Computed values

With OFR2, we obtain for Ga3In2AgS4Se4 (#3) an energy of mixing ΔE_mix (reference states: AgIn5S4Se4 and AgGa5S4Se4, both in space group P-42m) of 8.129 meV atom⁻¹.